Q: What does r2SCAN+D3(BJ) give for monoclinic C4H9NO4Se [Pc]?
A: The cell volume per atom is 9.7 A^3/atom.

Q: What does optPBE-vdW give for InSe [C2/m] (-1% biaxial strain in the (100) plane)?
A: The cell volume per atom is 28.4 A^3/atom.

Task: estimate the DFT-r2SCAN result for RbCrVCl6 [P312].
Answer: cell volume per atom 28.1 A^3/atom

Task: estimate the DFT-r2SCAN result for KCN [R3m].
Answer: cell volume per atom 19.2 A^3/atom

Q: What does DFT-PBEsol give for rhombohedral Zn2Pb3Te5 [R-3m]?
A: The cell volume per atom is 28.6 A^3/atom.

Q: What does SCAN+rVV10 give for trigonal AlNiTlF6 [P312]?
A: The cell volume per atom is 14.9 A^3/atom.

Q: What does PET-OMat-S (machine-learned potential) give for orthorhombic Pt3CoFe2 [Cmmm] (pressure: 20 GPa)?
A: The cell volume per atom is 12.3 A^3/atom.

Task: estimate the DFT-PBEsol result for tetragonal Au2MgSiSe4 [I-42m].
Answer: cell volume per atom 24.5 A^3/atom